Calculated properties

GeH2I2 in C2/m, No. 12 | r2SCANh+SOC | theoretical E_gap 2.75 eV
WMo3CrC5 in Amm2, No. 38 | PET-OMat-S (machine-learned potential) | heat of formation -0.14 eV/atom